Calculated properties

compound & symmetry & case & functional & remark & equilibrium activation energy of diffusion as an interstitial, from its most stable site (Hf-rich) [eV] & equilibrium activation energy of diffusion as an interstitial, from its most stable site (N-rich) [eV] \\
\hline
HfN (hafnium(III) nitride) & Fm-3m & Pt impurity, rich limits from the elemental reference phases or the onset of spontaneous vacancy formation, neglecting secondary compound phases & PBEsol on r²SCAN geometries & not checked against measurements & 8.21 & 8.17 \\